{"formula": "clean (110) facet of W", "case": "reaction C4H9S* + H2 → BuSH + H* at a full inhibitor layer of butanethiol (bound by BuSH → C4H9S* + ½ H2; 6.1 per nm²), 1.48 nm² periodic slab model", "xc": "r2SCAN+rVV10", "remark": "this method missed its lab check on layers' densities and losses", "ΔE, separated reactants → adsorbed products [eV]": 0.60, "reaction energy between isolated reactants and isolated products [eV]": 2.12, "reaction energy for desorption of the gaseous product [eV]": 1.52}
{"formula": "methylated amorphous SiO2 (a model of SiOCH), with 2.8 Si-CH3 and 1.4 OH per nm², carrying the product of O-H* + Mo(cht)(CO)3 → O-Mo(CO)3(cht·H)*", "case": "reaction Mo(CO)3(cht·H)* + H2 → Mo(CO)2(cht·H)(H2)* + CO, 1.45 nm² cell, gas at 10 Pa", "xc": "transition-state theory on optB88-vdW//r2SCAN+rVV10", "remark": "not checked against measurements; an unconfirmed saddle; one patch of a glass that a learned potential made; the ligand could probably leave far faster unaided; the precursor's own reaction is doubtful; the slab may have a lower form; with estimated vibrations", "base-10 logarithm of the per-site net rate in s⁻¹ at 150 °C, assuming no competing reactions": -8.7, "base-10 logarithm of the per-site net rate in s⁻¹ at 250 °C, assuming no competing reactions": -6.7, "base-10 logarithm of the per-site net rate in s⁻¹ at 350 °C, assuming no competing reactions": -5.2, "base-10 logarithm of the per-site net rate in s⁻¹ at 450 °C, assuming no competing reactions": -4.2}
{"formula": "bare Ru(0001)", "case": "reaction [C4H9S]* + AlEt3 → Et* + [C4H9S]AlEt2 (AlEt3 = triethylaluminium) at a full inhibitor layer of butanethiol (bound by BuSH → C4H9S* + ½ H2; 5.7 per nm²), less one molecule per cell,, 1.57 nm² cell, gas at 10 Pa", "xc": "transition-state theory on optB88-vdW//r2SCAN+rVV10", "remark": "not checked against measurements; with estimated vibrations", "Arrhenius activation energy for product desorption into the gas phase at 250 °C [eV]": 0.92, "log10 of the rate coefficient for desorption of the gaseous product in s⁻¹ at 250 °C": 11.4}
{"formula": "amorphous HfO2 with 6.7×10¹⁴ OH/cm²", "case": "tetrakis(dimethylamido)hafnium adsorbed on a full inhibitor layer of 1,2-ethanedithiol (bound by ethanedithiol + OH* → C2H5S2* + H2O; 3.3 per nm²), in-plane cell area 1.19 nm², pressure of the gas 10 Pa", "xc": "transition-state theory on HSE06-D3(BJ)//r2SCAN+rVV10", "remark": "not checked against measurements; one patch of a glass that a learned potential made; with estimated vibrations", "log10 of the fractional coverage of physisorbed or chemisorbed intact molecules in equilibrium with the gas at 250 °C, not counting reactions": -8.2}
{"formula": "clean (111) facet of Rh", "case": "reaction [C4H9S]* + HfCl4 → Cl* + [C4H9S]HfCl3 at a full inhibitor layer of butanethiol (bound by BuSH → C4H9S* + ½ H2; 7.0 per nm²), less one molecule per cell,, in-plane cell area 0.99 nm², pressure of the gas 10 Pa", "xc": "transition-state theory on r2SCAN+rVV10", "remark": "not checked against measurements; a higher saddle may lie on the way; from a constrained structure, not a true saddle; r2SCAN+rVV10's magnetism here may be an artefact; the reference layer relaxed to a lower form; with estimated vibrations", "Arrhenius activation energy of the reaction from the adsorbed state at 250 °C [eV]": 2.61, "log10 of the pre-exponential factor for the reaction from the adsorbed state in s⁻¹ at 250 °C": 12.1, "log k (base 10, k in s⁻¹) for the surface reaction from the adsorbed state at 250 °C": -13.0, "decadic logarithm of the reaction probability per incident molecule at 250 °C": -27.0}
{"formula": "TiN(100) (clean surface)", "case": "bis(acetylacetonato)dioxomolybdenum adsorbed on a full inhibitor layer of aniline (bound by aniline → C6H6N* + ½ H2; 4.5 per nm²), less one molecule per cell,, 1.78 nm² periodic slab model", "xc": "r2SCAN+rVV10", "remark": "not checked against measurements; it binds more strongly between the inhibitors; its electronic state is in doubt", "E_ads of the molecule (negative = bound) [eV]": -0.91}
{"formula": "amorphous MoO3 with 4.1 OH per nm² (a model of molybdenum's native oxide)", "case": "reaction Ru(PhEt)(Et-chd) → Ru(PhEt)* + Et-chd (Ru(PhEt)(Et-chd) = (1-ethyl-1,4-cyclohexadiene)(ethylbenzene)ruthenium), 1.46 nm² cell, gas at 10 Pa", "xc": "transition-state theory on optB88-vdW//r2SCAN+rVV10", "remark": "r2SCAN+rVV10 missed its lab check on sticking probabilities; a lower path may exist; an upper limit; from a constrained structure, not a true saddle; its electronic state is in doubt; one patch of a glass that a learned potential made; with estimated vibrations", "Arrhenius activation energy of the reaction from the adsorbed state at 250 °C [eV]": 1.03, "log k (base 10, k in s⁻¹) for the surface reaction from the adsorbed state at 250 °C": 3.1, "decadic logarithm of the reaction probability per incident molecule at 250 °C": 0.0}
{"formula": "hydroxylated rutile SnO2(110) surface, terminal OH density 4.7 nm⁻² and bridging OH density 4.7 nm⁻²", "case": "tetrakis(dimethylamido)hafnium adsorbed on a full inhibitor layer of (dimethylamino)trimethylsilane (bound by SiMe3(NMe2) + H* → SiC3H9* + C2H7N; 2.3 per nm²), less one molecule per cell,, in-plane cell area 1.29 nm², pressure of the gas 10 Pa", "xc": "transition-state theory on rev-vdW-DF2//r2SCAN+rVV10", "remark": "not checked against measurements; sensitive to the slab's thickness; with estimated vibrations", "log10 of the fractional coverage of physisorbed or chemisorbed intact molecules in equilibrium with the gas at 250 °C, not counting reactions": -6.5}
{"formula": "clean (111) facet of Cu", "case": "reaction Ru(tmm)(CO)3 → Ru(CO)3* + tmm* (Ru(tmm)(CO)3 = tricarbonyl(trimethylenemethane)ruthenium) at a full inhibitor layer of isopropanol (bound by iPrOH → C3H7O* + ½ H2; 3.4 per nm²), less one molecule per cell,, in-plane cell area 1.48 nm², pressure of the gas 10 Pa", "xc": "transition-state theory on r2SCAN+rVV10", "remark": "not checked against measurements; from a constrained structure, not a true saddle; the inhibitors move aside, over an unknown barrier; the top may be a constrained point on the way into the layer; with estimated vibrations", "Arrhenius activation energy of the reaction from the adsorbed state at 250 °C [eV]": 0.32, "log10 of the pre-exponential factor for the reaction from the adsorbed state in s⁻¹ at 250 °C": 12.6, "log k (base 10, k in s⁻¹) for the surface reaction from the adsorbed state at 250 °C": 9.5, "log10 of the rate constant of the reverse reaction in s⁻¹ at 250 °C": 3.9, "log10 of the site-normalized forward reaction rate in s⁻¹ at 250 °C, treating the reaction as irreversible": -0.8}
{"formula": "a-Si3N4 with 4.3 NH2/nm² and 4.3 NH/nm²", "case": "reaction N-H* + Mn(EtCp)2 → N-Mn(EtCp)* + EtCpH (Mn(EtCp)2 = bis(ethylcyclopentadienyl)manganese), 1.16 nm² periodic slab model", "xc": "r2SCAN+rVV10", "remark": "not checked against measurements; its edge-sharing tetrahedra may be unusually reactive; one patch of a glass that a learned potential made; the slab has a lower form", "reaction energy for desorption of the gaseous product [eV]": 0.79}
{"formula": "pristine amorphous Al2O3", "case": "bis(ethylcyclopentadienyl)ruthenium adsorbed on a full inhibitor layer of aniline (bound by aniline → C6H6N* + H*; 2.7 per nm²), less one molecule per cell,, 1.11 nm² periodic slab model", "xc": "r2SCAN+rVV10", "remark": "not checked against measurements; crowded by its periodic images; one patch of a glass that a learned potential made", "E_ads of the molecule (negative = bound) [eV]": -1.30}
{"formula": "amorphous WO3, OH coverage 4.1 nm⁻² (native WOx model)", "case": "H2O adsorbed on a full inhibitor layer of ethanol (bound by EtOH + OH* → C2H5O* + H2O; 3.4 per nm²), 1.46 nm² periodic slab model", "xc": "r2SCAN+rVV10", "remark": "one patch of a glass that a learned potential made", "nearest-neighbor distance from the molecule's O to surface W [Å]": 2.37, "nearest-neighbor distance from the molecule's H to surface O [Å]": 1.71, "net Bader charge of the adsorbed molecule [e]": 0.04}
{"formula": "model Ru native oxide: disordered RuO2 overlayer on Ru(0001), 3.8 OH per nm²", "case": "reaction O-H* + HfCpCl3 → O-HfCl3* + CpH (HfCpCl3 = trichloro(cyclopentadienyl)hafnium), 1.57 nm² periodic slab model", "xc": "r2SCAN+rVV10", "remark": "this method missed its lab check on barriers; a structure isn't fully relaxed; one patch of a glass that a learned potential made", "transition-state energy referenced to the reactants at infinite separation [eV]": -1.21}
{"formula": "Si(100)-(2×1), with one Cl on each dimer atom versus amorphous SiO2 with 4.1 OH per nm²", "case": "initial uptake of tricarbonyl(trimethylenemethane)ruthenium with no inhibitor, precursor at 10 Pa", "xc": "transition-state theory on r2SCAN+rVV10 (no better than guessing on published processes)", "remark": "this method missed its lab check on sticking probabilities; first steps on ideal surfaces, not a film's selectivity; one patch of a glass that a learned potential made; the reference surface relaxed to a lower form; the slab has a lower form; this approach missed its lab check on selectivity", "log10 of the ratio of the uptake rate on Cl-terminated Si to that on SiO2 at 150 °C": -14.2}
{"formula": "clean (0001) facet of Co", "case": "reaction Ru(EtCp)2 → Ru(EtCp)* + EtCp* (Ru(EtCp)2 = bis(ethylcyclopentadienyl)ruthenium) at a full inhibitor layer of trimethoxy(propyl)silane (bound by Si(nPr)(OMe)3 → SiC6H15O3* + ½ H2; 1.4 per nm²), 1.47 nm² periodic slab model", "xc": "r2SCAN+rVV10", "remark": "not checked against measurements", "ΔE, separated reactants → adsorbed products [eV]": -0.90}
{"formula": "Si(100)-(2×1), with one H on each dimer atom, carrying the product of Si-H* + Ru(C6H6)(chd) → Si-Ru(C6H6)(chd·H)*", "case": "reaction Ru(C6H6)(chd·H)* + H2 → Ru(chd·H)(H2)* + C6H6 (with the co-reactant's H-H bond parted), in-plane cell area 1.18 nm², pressure of the gas 10 Pa", "xc": "transition-state theory on HSE06-D3(BJ)//r2SCAN+rVV10", "remark": "not checked against measurements; a higher saddle may lie on the way; a lower path may exist; with estimated vibrations", "base-10 logarithm of the per-site net rate in s⁻¹ at 150 °C, assuming no competing reactions": -7.4, "base-10 logarithm of the per-site net rate in s⁻¹ at 250 °C, assuming no competing reactions": -5.2, "base-10 logarithm of the per-site net rate in s⁻¹ at 350 °C, assuming no competing reactions": -3.7, "base-10 logarithm of the per-site net rate in s⁻¹ at 450 °C, assuming no competing reactions": -2.6}
{"formula": "OH-terminated 4H-SiC(0001) (one OH per surface Si atom)", "case": "reaction O-H* + Ru(PhEt)(Et-chd) → O-Ru(Et-chd)(PhEt·H)* (Ru(PhEt)(Et-chd) = (1-ethyl-1,4-cyclohexadiene)(ethylbenzene)ruthenium), in-plane cell area 0.98 nm², pressure of the gas 10 Pa", "xc": "transition-state theory on r2SCAN+rVV10", "remark": "this method missed its lab check on sticking probabilities; a lower path may exist; crowded by its periodic images; on the hexagonally stacked one of this polytype's two terraces; the product can fall back, so it assumes a further step that takes 1 s; with estimated vibrations", "base-10 logarithm of the per-site net rate in s⁻¹ at 150 °C, assuming no competing reactions": -24.1, "base-10 logarithm of the per-site net rate in s⁻¹ at 250 °C, assuming no competing reactions": -22.4, "base-10 logarithm of the per-site net rate in s⁻¹ at 350 °C, assuming no competing reactions": -21.2, "base-10 logarithm of the per-site net rate in s⁻¹ at 450 °C, assuming no competing reactions": -20.4}
{"formula": "adsorbate-free Cu(111) against model SiOCH (methylated a-SiO2, 2.8 Si-bound CH3 and 1.4 OH per square nanometre)", "case": "initial uptake of bis(N,N'-diisopropylacetamidinato)cobalt with no inhibitor, precursor pressure of 10 Pa", "xc": "transition-state theory on r2SCAN+rVV10 (no better than guessing on published processes)", "remark": "this method missed its lab check on sticking probabilities; first steps on ideal surfaces, not a film's selectivity; one patch of a glass that a learned potential made; the slab may have a lower form; this approach missed its lab check on selectivity; uptake on Cu(111) may be too high", "log10 of the uptake rate ratio of Cu(111) to SiOCH at 150 °C": 0.0, "log10 of the uptake rate ratio of Cu(111) to SiOCH at 250 °C": 0.4, "log10 of the uptake rate ratio of Cu(111) to SiOCH at 350 °C": 1.4}